Q: What does DFT-PBE give for orthorhombic ordered Y₂Al₀.₅In₀.₅N₃ in Pmmn, orthorhombic (2 + 2 superlattice)?
A: The avg. distance from Al to its 6 NNs is 2.294 Å.